HSE06 on r2SCAN geometries run on amorphous InGaZnO₄ (a-InGaZnO₄), In atom (bonded to 5 O; 2.22 Å from the defect) at an O vacancy (charge +2; the missing O was bonded to 1 In and 3 Zn; nearest metals Zn at 2.0 Å, In at 2.2 Å, Zn at 2.4 Å, Zn at 2.7 Å and Zn at 3.3 Å) (remark: such values missed their lab check, which had only other elements; a learned potential made the glass; includes a lasting rearrangement of the glass) finished: quadrupole coupling C_Q of ¹¹⁵In = 321 MHz
r2SCAN run on amorphous In-Ga-Zn-O (In:Ga:Zn = 1:1:4), In atom (bonded to 5 O; to 6 O without the defect; 2.69 Å from the defect) at interstitial H (charge -1; as a hydroxyl; nearest metals Zn at 2.2 Å, Zn at 2.7 Å, In at 2.7 Å, Zn at 2.7 Å and Zn at 2.8 Å) (remark: such values missed their lab check, which had only other elements; a learned potential made the glass; it may ionize in a larger cell; metals trap two of the electrons, and in HSE06 such forms are almost never as stable as charge +1; the sign means little, as η is near 1) finished: quadrupole coupling C_Q of ¹¹⁵In = 151 MHz, field-gradient asymmetry η = 0.94